First-principles data

| Compound | Space group | Case | Functional | Remark | Emission linewidth at 0 K for hole capture by the +2 charge state [eV] |
|---|---|---|---|---|---|
| monoclinic HfO<sub>2</sub> | P2<sub>1</sub>/c, no. 14 | arsenic-for-oxygen substitution (As<sub>O</sub>), O site with Hf coordination number 3 and average bond distance 2.08 Å, supercell moment 0 μB for charge +3, 1 μB for charge +2, metastable atomic arrangement for charge +3 | DD-r2SCAN | it has rearranged away from the named sites; one charge is never the lowest (negative U); the host also self-traps holes; such values missed their lab check | 0.41 |